Computed values

HSE06-D3(BJ)//r²SCAN+rVV10 run on amorphous SiO2 with 4.1 Si-CH3 per nm², etch step (*O)2Si(CH3)2 + HF(g) + NH3(g) → (*O)2SiF(CH3) + CH4(g) + NH3(g) (HF replacing CH3, with NH3 as the proton's relay), at the Si that starts bonded to O at 1.64, O at 1.65, C at 1.84 and C at 1.85 Å, whose 1.84 Å bond breaks, 1.45 nm² cell (remark: not checked against measurements; one patch of a glass that a learned potential made; one site of one small amorphous model) finished: energy of co-adsorption of both molecules prior to reaction (exothermic negative) = -1.07 eV, reaction energy from separated reactants to separated products at the most favorable site found = -2.18 eV